At the DLPNO-CCSD(T)/CBS//B3LYP-D4 plus ωB97M-V/SMD solvation level, the aqueous Si(OH)2F-CH2SiH3 + HF reaction (Si-C cleavage, SiC or SiCO cluster model) (microsolvated by 3 extra waters, 1 mol/L etchant, associative route, not the most favorable path found) (remark: this method missed its lab check) shows a Gibbs free energy barrier at 25 °C (largest rise from the reactants or any preceding minimum) of 163.4 kJ mol⁻¹. At the rev-vdW-DF2 level, SiClI2* ⟶ SiI2* + Cl* at the Si-terminated (011) facet of IrSi (lattice constants b < a < c) (remark: not checked against measurements) shows a reaction energy E_rxn, non-interacting separate adsorbates of -0.69 eV. At the r2SCAN+rVV10 level, a short-circuited Ti(0001)/wurtzite GaN(0001)/Ti(0001) capacitor (8 cation planes thick, hcp Ti strained to fit the film, single domain) (remark: not checked against measurements) shows an average out-of-plane polar cation–anion displacement in the bulk of 0.64 Å. According to RPBE on r2SCAN geometries, one impact of a neutral 4 eV Xe atom on clean Pt(111) (polar angle of incidence 45°, impact parameters of 1.09 Å and 1.00 Å with respect to two first-layer Pt atoms, surface temperature 0 K, evaluated when the force on the projectile peaks) (remark: not checked against measurements; one trajectory, not a mean) has a potential energy relative to the slab at rest and the projectile at infinity of 2.57 eV. At the r2SCAN on HSE06 geometries level, Fe replacing Si in sinoite (Si2N2O) (charge 0, spin 2, about C1 symmetry, nucleus: N with 2 Si at 1.73 Å and 1 Fe at 1.81 Å, 1.81 Å from the atom with the most spin) (remark: the sign means little, as η is near 1) shows a ¹⁴N NQCC of 1.33 MHz. According to LC-ωPBE-D3(BJ)/SMD//B3LYP-D4, HF-mediated Si–N bond scission in the SiCN model cluster Si(OH)3-NHSi(CH3)3 in water (associative attack at 1 molar etchant, with 3 more water molecules included explicitly) (remark: this method missed its lab check; ωB97M-V's Si-N barriers are far below those from measured etch rates) has a Gibbs free energy barrier at 25 °C (largest rise from the reactants or any preceding minimum) of 26.7 kJ mol⁻¹ and a log10 k (Eyring, per bond, k in s⁻¹, 25 °C, 1 M etchant) of 8.1. According to harmonic transition-state theory on rev-vdW-DF2, splitting of chemisorbed HF into fluorine and hydrogen adatoms on Ir(211) pre-covered by fluorine at 14.6 atoms/nm² (simulation cell of 1.09 nm² in the surface plane) (remark: this method missed its lab check on clean surfaces' barriers; the layer has a lower arrangement that the search missed; the layer rearranges into a higher form than its reference, and a lower one may exist; only an estimate, as no saddle converged) has a log10 of the unblocked reaction probability per gas-surface encounter at 300 °C (no blocking by the layer) of -14.0. At the HSE level, As replacing Ga in GaN (total magnetization (μB): 0 for q = +2, 1 for q = +1) (remark: one charge is never the lowest (negative U); such barriers missed their lab check, and real ones can be far lower) shows a classical hole capture barrier at charge +1 from the configuration coordinate diagram of 0.44 eV. At the harmonic transition-state theory on optB88-vdW//rev-vdW-DF2 level, the reaction of adsorbed Al(CH3)2 with adsorbed RhCl(CO)2 to form adsorbed Al(CH3)2Cl and Rh(CO)2 on Rh(111) (remark: the same calculation in rev-vdW-DF2 missed its lab check on barriers) shows a 200 °C forward rate constant per site at unit coverages, log10(k/s⁻¹) of 9.7, a 300 °C forward rate constant per site at unit coverages, log10(k/s⁻¹) of 10.3, a 400 °C forward rate constant per site at unit coverages, log10(k/s⁻¹) of 10.6 and a log10 of the reverse rate constant in s⁻¹ at 300 °C, per site at unit coverages of 12.0. According to optB88-vdW//rev-vdW-DF2, the formation of 2 NH2* from N2H4* on Ru(0001) with acac preadsorbed at an areal density of 2.5 nm⁻² (1.59 nm² cell, acac: acetylacetonate) (remark: the same calculation in rev-vdW-DF2 missed its lab check on clean surfaces' barriers; the clean surface's cell may differ in width) has a ΔΔE_TS (covered − clean, each vs. gas phase) of -0.28 eV. At the HSE06 on r2SCAN+rVV10 geometries level, Lu-doped wurtzite AlN with Lu on 33.3% of cation sites (film orientation (0001), +1% biaxial strain, single quasi-random Al32Lu16N48 supercell, lowest unconstrained path located for switching 48 formula units) shows a computed E_gap (at the transition state) of 3.89 eV. At the RPBE//r2SCAN+rVV10 level, the etch step CH3F(g) → CH3 (on 1 O) + F (on 2 Hf) (CH3F breaking its C-F bond) on clean m-HfO2(001) (lateral cell area of 1.06 nm²) (remark: not checked against measurements; the surface is metastable, as it has a lower form) shows a reactant adsorption energy before reaction (negative means binding) of -0.11 eV and a reaction energy from the separated reactants to the product of -1.61 eV. According to PBE0-D3(BJ)/SMD//B3LYP-D4 with no outer waters, the aqueous conversion of [In(SO4)(OH)(H2O)4] (octahedral, singlet, ligand bound by 1 sulfuryl O) to [In(SO4)(OH)(H2O)5] (pentagonal bipyramidal, singlet, ligand bound by 1 sulfuryl O) (balanced by liquid water; ligand, in any protonation state: sulfate) (remark: not checked against measurements) has a standard free energy change ΔG° at 25 °C of 31.4 kJ mol⁻¹. According to r2SCAN ΔSCF, an In atom (with a share of the trapped electrons; neighbours O at 2.17, 2.30 and 2.51 Å; nearest metal Zn at 3.14 Å; 3.22 Å from the defect) at an O vacancy holding one H (charge -1; as H on metal; the missing O was bonded to 2 In, 1 Ga and 1 Zn; nearest metals Zn at 2.1 Å, Ga at 2.2 Å, In at 2.6 Å, Ga at 3.2 Å and In at 3.2 Å) in amorphous InGaZnO4 of low density (4.75 g/cm³) (remark: not checked against measurements; a learned potential made the glass; it may ionize in a larger cell; metals trap two of the electrons, and in HSE06 such forms are almost never as stable as charge +1; includes a lasting rearrangement of the glass; without the cell's charged background, about 0.2 eV higher per unit of positive charge) has a core-electron binding energy shift ΔCEBE of In 3d from the In mean in the defect-free film of -1.05 eV. At the HISS + one-dimensional multiphonon theory with HSE06 coupling level, As on Si's site next to interstitial H in alpha-quartz SiO2 in P3221 (net spin 0 μB at charge +2 and 1 μB at charge +1) (remark: it has rearranged away from the named sites; one charge is never the lowest (negative U); the pair isn't bound at some charges; one vibration describes it poorly; other routes probably dominate; depends on where the coupling is taken; such values missed their lab check badly, and real capture can be far faster) shows a direct non-radiative multiphonon capture cross-section for electrons at room temperature, defect initially in charge state +2 of 1.9e-18 cm². According to r2SCAN+rVV10, Ce-doped polar orthorhombic Hf0.5Zr0.5O2 (Pca2₁) with Ce on 6.25% of cation sites (lattice-matched to the polar phase's (001) plane under -1% biaxial strain, own minimum-energy orientation, cation disorder from a single Hf15Zr15Ce2O64 SQS) (remark: not checked against measurements) has an energy difference from the polar Pca2_1 film, E − E_film(Pca2_1) of 0.0 meV per formula unit.